Simulation summary

* orthorhombic Sc2MgPd5 (Pbam): DFT (r2SCAN) wavelength of the reflectance dip 720 nm, reflectance R(λ_dip) 56 %
* RuZnSi4 (I4/mcm): DFT (r2SCAN) wavelength of the reflectance dip 460 nm, reflectance R(λ_dip) 51 %
* BaCaPdAu (R3m): DFT (r2SCAN) wavelength of the reflectance dip 500 nm, reflectance R(λ_dip) 37 %
* rhombohedral Y4TeS2 (R-3m): r2SCAN+rVV10 wavelength of the reflectance dip 430 nm, reflectance R(λ_dip) 25 %
* tetragonal NiRh3 (P4/mmm): DFT (r2SCAN) wavelength of the reflectance dip 400 nm, reflectance R(λ_dip) 73 %
* monoclinic BaCuZnP2 (C2/m): DFT (r2SCAN) wavelength of the reflectance dip 740 nm, reflectance R(λ_dip) 26 %
* Sr2AgAs (Amm2): r2SCAN+rVV10 wavelength of the reflectance dip 420 nm, reflectance R(λ_dip) 33 %
* tetragonal lanthanum dicarbide: DFT (r2SCAN) wavelength of the reflectance dip 450 nm, reflectance R(λ_dip) 7 %
* tetragonal Ag2InSn (P4/mmm): DFT (r2SCAN) wavelength of the reflectance dip 510 nm, reflectance R(λ_dip) 69 %
* tetragonal Sr2Ag4SnSb3 (P-4m2): r2SCAN+rVV10 wavelength of the reflectance dip 530 nm, reflectance R(λ_dip) 35 %
* LaPtGe (I41md): DFT (r2SCAN) wavelength of the reflectance dip 490 nm, reflectance R(λ_dip) 35 %
* monoclinic Ti5Pd5Pt2 (C2/m): DFT (r2SCAN) wavelength of the reflectance dip 560 nm, reflectance R(λ_dip) 52 %